According to DFT (PBEsol), NbV<sub>3</sub>Si<sub>3</sub>Ge [No. 6] has a V-site bond length averaged over the 12 nearest neighbours of 2.708 Å.